- Ru2PdNi3GeSi2 [Ama2]: r2SCAN formation energy -0.44 eV/atom
- HgPRu₂ [Cmcm, no. 63]: LDA (remark: doubtful: it includes the strain energy of another functional's geometry) formation energy -0.28 eV/atom
- Si₆TaV₂ [C222, no. 21]: PBEsol formation energy -0.57 eV/atom
- MoRh₂ [I4/mmm, no. 139]: r2SCAN+rVV10 (remark: doubtful: it includes the strain energy of another functional's geometry) formation energy -0.15 eV/atom
- AlAs₄Ga₃ [Cm, no. 8]: r2SCAN formation energy -0.49 eV/atom
- Hg₃S₂Te [P6₃mc, no. 186]: LDA (remark: doubtful: it includes the strain energy of another functional's geometry) formation energy -0.19 eV/atom
- Ge₂PbSn [Cc, no. 9]: AM05 (remark: doubtful: it includes the strain energy of another functional's geometry) formation energy 0.18 eV/atom
- germanium diselenide (GeSe₂) [P4₁2₁2, no. 92]: PBEsol formation energy -0.17 eV/atom; vs experiment: GeSe2 (phase not stated): formation enthalpy = -90 kJ/mol, or -0.311 eV/atom (298 K)
- RuSiZr [Ima2, no. 46]: HSE06 formation energy -1.12 eV/atom
- Ga₆Mn₅ [Immm, no. 71]: HSE06 (remark: doubtful: it relaxed to a cell whose proportions differ from the given one's by over 8%) formation energy -0.08 eV/atom
- BaTaAs2 [P63/mmc]: SCAN (remark: doubtful: it includes the strain energy of another functional's geometry) formation energy -0.69 eV/atom
- GaMnNiPd [I-4m2, no. 119]: PET-OMat-S (machine-learned potential) formation energy -0.36 eV/atom
- Ge₄PbSn [P3m1, no. 156]: PET-OMAD-S (machine-learned potential) formation energy 0.14 eV/atom
- Mg₃Se₂Te₂Zn [R3m, no. 160]: r2SCAN formation energy -1.12 eV/atom
- AlCu₁₄Mn [P4/mmm, no. 123]: r2SCAN formation energy -0.05 eV/atom
- AuPd2InSn4 [P-3m1]: SOGGA (remark: doubtful: it includes the strain energy of another functional's geometry) formation energy -0.34 eV/atom